[DFT-HSE06] diamond (C), S_{C}–Be_{C} complex, charge -1, spin 1/2, about Cs symmetry, nucleus: C with 4 C at 1.54 to 1.56 Å, 2.96 Å from the atom with the most spin: A_iso(¹³C) = 27.3 MHz, ¹³C anisotropic hyperfine parameter b (A∥ = a + 2b) = 1.05 MHz, site spin magnetisation (Voronoi-cell integration) = 0.011 electrons, s-orbital spin population in the atom's PAW sphere = 0.003 electrons, integrated p spin density inside the atomic PAW sphere = 0.003 electrons
[DD-PBE0 on HSE06 geometries] 4H-SiC, Sc_{Si}–As_{Si} complex, 4H polytype, charge +1, spin 1/2, on the hexagonal site of Si and the quasi-cubic site of Si, about Cs symmetry, nucleus: C with 4 Si at 1.90 to 1.94 Å and 1 Sc at 2.89 Å, 3.18 Å from the atom with the most spin: A_iso(¹³C) = 3.48 MHz, ¹³C anisotropic hyperfine parameter b (A∥ = a + 2b) = 3.46 MHz, site spin magnetisation (Voronoi-cell integration) = 0.030 electrons